Simulation summary

1. reaction MgH(NH2)(g) → MgH(g) + NH2(g): r2SCAN-D4//ωB97X-D3(BJ) (remark: not checked against measurements) BDE at 0 K 3.37 eV
2. gas-phase dissociation Si(iBu)F3 → SiF3 + iBu: r2SCAN-D4//ωB97X-D3(BJ) (remark: not checked against measurements) BDE at 0 K 3.89 eV
3. the gas-phase dissociation Zr(NMe2)3 → Zr(NMe2)2 + NMe2: B2GP-PLYP-D3(BJ)//ωB97X-D3(BJ) (remark: not checked against measurements; a ground state's spin is unsure) BDE at 0 K 4.01 eV
4. cleavage of the SiF–Br bond in gas-phase SiFBr: PBE0-D3(BJ)//ωB97X-D3(BJ) (remark: not checked against measurements) BDE at 0 K 3.91 eV
5. gas-phase dissociation MgH(OiPr) → MgH + OiPr: ωB97M-V//ωB97X-D3(BJ) (remark: not checked against measurements) BDE at 0 K 4.23 eV
6. the gas-phase dissociation Si(O)Me → SiO + CH3: CCSD(T)//ωB97X-D3(BJ) (remark: not checked against measurements) BDE at 0 K 0.87 eV
7. gas-phase dissociation SiH(vinyl) → Si(vinyl) + H: ωB97M-V//ωB97X-D3(BJ) (remark: not checked against measurements) BDE at 0 K 3.24 eV
8. the gas-phase dissociation SiHMe3 → SiHMe2 + CH3: CCSD(T)//ωB97X-D3(BJ) (remark: not checked against measurements) BDE at 0 K 3.87 eV
9. cleavage of the NbOBr–Br bond in gas-phase NbOBr2: ωB97M-V//ωB97X-D3(BJ) (remark: not checked against measurements) BDE at 0 K 4.05 eV
10. cleavage of the TaH2Cl–Cl bond in gas-phase TaH2Cl2: B2GP-PLYP-D3(BJ)//ωB97X-D3(BJ) (remark: not checked against measurements) BDE at 0 K 5.08 eV
11. gas-phase dissociation ZrCpMe2 → ZrMe2 + Cp: CCSD(T)//ωB97X-D3(BJ) (remark: not checked against measurements; a ground state's spin is unsure) BDE at 0 K 4.75 eV
12. the gas-phase dissociation AlMe(NEt2) → Al(NEt2) + CH3: ωB97M-V//ωB97X-D3(BJ) (remark: not checked against measurements) BDE at 0 K 1.54 eV